{"formula": "ordered Mg0.25Hg0.75S0.5Se0.5", "sg": "No. 160", "case": "(0001) plane strained biaxially by -2%", "xc": "HSE06", "calculated smallest direct gap [eV]": 0.512}
{"formula": "PbMgSe2", "sg": "Pmc21", "case": "on the lattice of PbCdSe2", "xc": "PBEsol", "calculated smallest direct gap [eV]": 2.006}